First-principles data

Ta3W2 (I4/mmm, No. 139) was studied in DFT (r2SCAN), where its shear modulus equals 65 GPa and its Young's modulus equals 178 GPa. In experiments on Ta0.6W0.4 (alloy, Im-3m), the Young's modulus is 290 GPa (polycrystal, powder metallurgy, read from smoothed curve).
Within r2SCAN+rVV10, In2HfI6 (R-3, No. 148) is found to have a shear modulus of 5 GPa and a Young's modulus of 13 GPa.
Y4ZrSi3 (P-31m, No. 162) was studied in DFT (r2SCAN), where its shear modulus equals 56 GPa and its Young's modulus equals 137 GPa.
HgIn2Se3 (R3m, No. 160) was studied in r2SCAN+rVV10, where its shear modulus equals 11 GPa and its Young's modulus equals 30 GPa.